[GGA-PBE] trigonal Nb2ZrC3 (space group P-3m1, #164), substitutional oxygen impurity at the carbon site (next to 3 Nb and 3 Zr), 8.33% O doping: length of lattice vector a = 3.229 angstrom, lattice parameter c = 7.857 angstrom, ⟨d⟩ from the doped site to its 6 NNs = 2.377 angstrom, atomic volume change ΔΩ/Ω_0 = 0.038 %
[GGA-PBEsol] CdCr2Se4 spinel: length of lattice vector a = 10.68 angstrom, density = 5.812 g/cm³, mean nearest-neighbour distance = 2.527 angstrom, average distance d_avg from Cd to the 4 nearest atoms = 2.596 angstrom [experiment: a = 10.745 Å (spinel), density 5.68 g/cm³ (spinel)]
[PBE+D3(BJ)] monoclinic Hf2TiS6 (space group C2/m, #12), substitutional chlorine impurity at the sulfur site (next to 2 Hf and 1 Ti), substituted fraction x = 1/18: length of lattice vector a = 12.97 angstrom, b = 3.519 angstrom, lattice parameter c = 8.364 angstrom, ⟨d⟩ from the doped site to its 3 NNs = 2.619 angstrom, atomic volume change ΔΩ/Ω_0 = 0.527 %
[GGA-PBE] rhombohedral Ge7Si3 (space group R3m, #160), substitutional aluminum impurity at the silicon site (site 2 of 3), substituted fraction x = 1/12: length of lattice vector a = 4.015 angstrom, lattice parameter c = 49.30 angstrom, ⟨d⟩ from the doped site to its 4 NNs = 2.477 angstrom, atomic volume change ΔΩ/Ω_0 = 0.566 %